Computed values

Q: What does SevenNet-0 (machine-learned potential) give for NbV3O8 (Pmmm) (remark: without LO-TO splitting)?
A: The top optical phonon is 670 cm⁻¹.

Task: estimate the MACE-MPA-0+D3(BJ) (machine-learned potential) result for ordered Zr0.75Hf0.25O2 (P-4m2).
Answer: energy of formation -3.61 eV per atom

Task: estimate the LDA result for AgCu2AuSn2 (I4mm).
Answer: energy of formation -0.06 eV per atom

Q: What does GFN1-xTB (tight binding) give for luberoite (Pt5Se4) ((001) in-plane biaxial strain of -4.5%)?
A: The calculated band gap is 0.00 eV.